Task: estimate the HSE06@PBE result for ordered Ga<sub>0.375</sub>Al<sub>0.625</sub>N in No. 156 (P3m1-type order, 38% pairs of dissimilar atoms).
Answer: calculated smallest direct gap 4.445 eV

Task: estimate the PBE result for Cr6GaBi in P-6m2.
Answer: magnetic moment 0.10 μB/atom

Q: What does MACE-MPA-0 (machine-learned potential) give for ordered MgSn<sub>0.5</sub>Si<sub>0.5</sub>O<sub>3</sub> in No. 146?
A: The bulk modulus is 155 GPa.

Task: estimate the PBEsol result for FeNiB<sub>2</sub> in No. 8.
Answer: density of states within about 0.4 eV of the Fermi level 0.474 states/eV per atom, spin polarisation near the Fermi level -4.23 %, largest spin moment on one atom 0.123 μB and energy relative to the Pmn21 order -0.279 meV/atom

Task: estimate the SevenNet-l3i5 (machine-learned potential) result for MgCu<sub>2</sub>CoO<sub>4</sub> in No. 6.
Answer: elastic Debye temperature 289.4 K

Q: What does WC give for CaMnFeP<sub>2</sub> in No. 119?
A: The calculated band gap is 0.00 eV.

Task: estimate the vdW-DF-cx result for ordered MnSe<sub>0.25</sub>Te<sub>0.75</sub> in No. 25 (shear strain of +5.4% between the [100] and [001] directions).
Answer: calculated band gap 0.41 eV

Q: What does r²SCAN give for an isolated sheet of ordered In<sub>0.5</sub>Ga<sub>0.5</sub>S<sub>0.5</sub>Se<sub>0.5</sub>?
A: The ionization potential is 6.29 eV.